## the gas-phase dissociation GeClBr → GeBr + Cl
CCSD(T)//ωB97X-D3(BJ) results
remark: not checked against measurements
D_0: 3.97 eV

## amorphous Si3N4 with surface densities of 4.3 NH2 and 4.3 NH per nm², reaction N-H* + HfCp(OMe)3 → N-Hf(C5H5)(OMe)2* + MeOH (HfCp(OMe)3 = (cyclopentadienyl)trimethoxohafnium), 1.16 nm² supercell, gas pressure 10 Pa
transition-state theory on HSE06-D3(BJ)//r2SCAN+rVV10 results
remark: r2SCAN+rVV10 missed its lab check on sticking probabilities; its edge-sharing tetrahedra may be unusually reactive; one patch of a glass that a learned potential made; the slab has a lower form
log10 of the site-normalized net reaction rate in s⁻¹ at 150 °C, with competing channels neglected: 2.1
log10 of the site-normalized net reaction rate in s⁻¹ at 250 °C, with competing channels neglected: 0.7
log10 of the site-normalized net reaction rate in s⁻¹ at 350 °C, with competing channels neglected: -0.3
log10 of the site-normalized net reaction rate in s⁻¹ at 450 °C, with competing channels neglected: -1.0